Simulation summary

[r²SCAN] wurtzite-type Al₀.₆₇Sc₀.₃₃N with boron substituted on 8.33% of the cation sites, (0001) film at 0% biaxial strain, one quasi-random Al28Sc16B4N48 cell, uniform polarization reversal through the layered hexagonal structure: Psp (half the switching charge along c) = 99.1 μC/cm2
[RPBE//rev-vdW-DF2] dissociation of adsorbed NH into adsorbed H and N on Ru(0001): intrinsic activation energy of the surface step, from the adsorbed reactant = 1.09 eV
[harmonic transition-state theory on rev-vdW-DF2] reaction Ir(EtCp)(CO)2* + H* → Ir(CO)2* + EtCpH* on Ir(111), EtCpH: 1-ethylcyclopentadiene (remark: this method missed its lab check on barriers; the saddle is only one stage's, and another may be higher; DFT didn't follow the whole path): lg(kf/s⁻¹) at 200 °C, site-normalised, unit coverages = -3.7, lg(kf/s⁻¹) at 300 °C, site-normalised, unit coverages = -0.9, lg(kf/s⁻¹) at 400 °C, site-normalised, unit coverages = 1.0, log10 of the site-normalized backward rate constant in s⁻¹ at unit coverages, 300 °C = 1.2
[r²SCAN] amorphous InGaZnO4 of low density (5.53 g/cm³), O atom (bonded to 3 In; to 2 In and 1 Ga without the defect; 2.72 Å from the defect) at interstitial H (charge -1; as a hydroxyl; nearest metals Ga at 2.3 Å, Ga at 2.4 Å, Ga at 3.0 Å, Ga at 3.0 Å and Ga at 3.1 Å) (remark: such values missed their lab check; a learned potential made the glass; metals trap two of the electrons, and in HSE06 such forms are almost never as stable as charge +1; includes a lasting rearrangement of the glass): C_Q(¹⁷O) = -5.40 MHz, quadrupole asymmetry parameter η = 0.67
[r2SCAN+rVV10//rev-vdW-DF2] net deposition reaction TiF₄ (g) + 4 SiH₃N(CH₃)₂ (g) -> TiSi₂ (s) + 4 CH₃NCH₂ (g) + 2 SiF₂ (g) + 8 H₂ (g) (remark: this method missed its lab check, putting depositions too far uphill): ZPE-uncorrected reaction energy (electronic energies only) = 8.74 eV, reaction free energy at 200 °C with each gas at 1 bar = 2.30 eV, reaction free energy at 300 °C with each gas at 1 bar = 1.17 eV, reaction free energy at 400 °C with each gas at 1 bar = 0.03 eV
[r2SCAN+rVV10] a free-standing (110) film of 4 cation layers cut from rutile (P42/mnm) TiO2, 2×1 cell, with 2 × (O replaced by 2 F) on each face per 38 Å² cell (remark: not checked against measurements): average net cation charge from Bader analysis in cation layer 1 from the surface, mean of both surfaces = 2.39 e, average net cation charge from Bader analysis in cation layer 2 from the surface, mean of both surfaces = 2.36 e
[RPBE//rev-vdW-DF2] PF₂* dissociation to PF* + F* at the (110) surface of molybdenum: intrinsic activation energy of the surface step, from the adsorbed reactant = 0.10 eV
[binary-encounter-Bethe (BEB) theory on Hartree-Fock orbitals with an ωB97M-V threshold] gaseous SiH2(OMe)2, name: dimethoxysilane (remark: not checked against measurements): electron-impact total ionization cross section (TICS) at 12 eV = 0.133 Å², electron-impact total ionization cross section (TICS) at 15 eV = 0.901 Å², electron-impact total ionization cross section (TICS) at 20 eV = 3.10 Å², electron-impact total ionization cross section (TICS) at 30 eV = 7.01 Å², electron-impact total ionization cross section (TICS) at 50 eV = 10.6 Å², electron-impact total ionization cross section (TICS) at 70 eV = 11.5 Å²
[B2GP-PLYP-D3(BJ)//ωB97X-D3(BJ)] gas-phase dissociative ionization e⁻ + YMe2 → YMe + CH3⁺ + 2 e⁻ (remark: not checked against measurements): 0 K thermochemical threshold energy = 12.10 eV
[r²SCAN] bulk ZnO (P63mc) in which fluorine occupies 6.25% of the oxygen positions (impurity density 2.6×10²¹ cm⁻³), periodic array of neutral dopants, at the undoped r2SCAN lattice, no spin-orbit coupling (remark: not checked against measurements): height of the Fermi level above the conduction band bottom for rigid-band doping of the pure crystal to the same free-electron density = 1.769 eV, rigid-band density of states at the Fermi level of the undoped host at the same electron concentration = 3.3e+21 per eV per cm³
[rev-vdW-DF2] hydroxylated α-Al2O3(0001), with 15.3 bridging OH per nm², band of the Mo-O stretch of O bonded to Al and Mo (one mode per cell) at the reacting site after the step O-H* + MoF6 → O-MoF5* + HF, 1.4 nm² cell (remark: not checked against measurements; the product may have lower forms): infrared intensity per cell for polarization perpendicular to the surface = 150 km/mol
[CCSD(T)//ωB97X-D3(BJ)] electron-induced dipolar dissociation of gaseous NiH₂ into H⁻ and NiH⁺ (remark: not checked against measurements; a ground state's spin is unsure): 0 K thermochemical threshold energy = 9.79 eV